Computed values

At the r2SCAN level, tetragonal PtO shows a states at the Fermi level of 0.12 per eV per atom. According to r2SCAN, Y₂Pd₃AuGe₄ (P-4m2) has a permittivity at 633 nm (ε1) of -5.2 and a permittivity at 633 nm (ε2) of 13.